PtAg3 [Pm-3m] by DFT (PBEsol) → lattice constant a 4.008 Å